- the reaction AlH(CH3)2* → Al(CH3)2* + H* on Al/Ir-terminated IrAl(110) precovered with 9.8 F per nm², 1.02 nm² cell: rev-vdW-DF2 (remark: this method missed its lab check on clean surfaces' barriers; the surface itself rearranges; the layer rearranges into a higher form than its reference, and a lower one may exist; an adsorbed state may be short-lived; it may split as it lands; the layer has a lower arrangement that the search missed; the saddle has no imaginary mode on a rigid slab; the search may have missed a lower arrangement of the layer; may include a further rebuilding of the surface) activation barrier from the adsorbed reactant 0.31 eV
- gaseous PhCN, name: benzonitrile: G0W0@ωB97X-D3(BJ)//ωB97X-D3(BJ) binding energy of occupied level 1 (counted from the highest, with levels of like energy grouped) 9.9 eV, binding energy of occupied level 2 (counted from the highest, with levels of like energy grouped) 10.0 eV, binding energy of occupied level 3 (counted from the highest, with levels of like energy grouped) 12.3 eV, binding energy of occupied level 4 (counted from the highest, with levels of like energy grouped) 12.6 eV, binding energy of occupied level 5 (counted from the highest, with levels of like energy grouped) 13.0 eV, binding energy of occupied level 6 (counted from the highest, with levels of like energy grouped) 13.3 eV